* IrSnTa [F-43m, #216]: DFT-PBEsol second-order elastic constant C44 86.49 GPa, Hill-averaged Poisson ratio 0.322, polycrystalline longitudinal sound velocity 4.683 km/s, isotropic aggregate VS 2.401 km/s, elastic-constant Debye temperature TD 297.2 K
* Ga5IrZr3 [P-62m, #189]: PET-OMat-S (machine-learned potential) second-order elastic constant C44 88.92 GPa, Hill-averaged Poisson ratio 0.274, polycrystalline longitudinal sound velocity 4.885 km/s, isotropic aggregate VS 2.725 km/s, elastic-constant Debye temperature TD 346.4 K
* La3AuCu2 [P4/mmm]: DFT-PBEsol second-order elastic constant C44 20.71 GPa, isotropically averaged Drude plasma energy 5.136 eV, in-plane Drude plasma frequency 5.380 eV, c-axis unscreened plasma energy 4.609 eV, ⟨ρλ⟩ (orientational average) 10.14 10⁻¹⁶ Ω m², ρ0λ within the basal plane 9.494 10⁻¹⁶ Ω m²
* Al2Mg3O6 [R3m, #160]: MACE-MPA-0+D3(BJ) (machine-learned potential) second-order elastic constant C44 45.17 GPa, Hill-averaged Poisson ratio 0.372, polycrystalline longitudinal sound velocity 8.342 km/s, isotropic aggregate VS 3.766 km/s, elastic-constant Debye temperature TD 573.4 K
* GeSb4Se7 [P-3m1, #164]: rVV10 second-order elastic constant C44 27.55 GPa, Hill-averaged Poisson ratio 0.248
* IrMgRuSn [F-43m, #216]: DFT-HSE06 second-order elastic constant C44 121.5 GPa, Hill-averaged Poisson ratio 0.257, polycrystalline longitudinal sound velocity 5.395 km/s, isotropic aggregate VS 3.084 km/s, elastic-constant Debye temperature TD 410.2 K
* Fe2Pd3Cu [P4/mmm]: EAM (force field) second-order elastic constant C44 79.26 GPa, Hill-averaged Poisson ratio 0.365, polycrystalline longitudinal sound velocity 4.792 km/s, isotropic aggregate VS 2.212 km/s, elastic-constant Debye temperature TD 312.5 K
* Ba4CaSe5 [R-3m]: MACE-MPA-0 (machine-learned potential) second-order elastic constant C44 28.51 GPa, Hill-averaged Poisson ratio 0.258, polycrystalline longitudinal sound velocity 3.921 km/s, isotropic aggregate VS 2.241 km/s, elastic-constant Debye temperature TD 226.7 K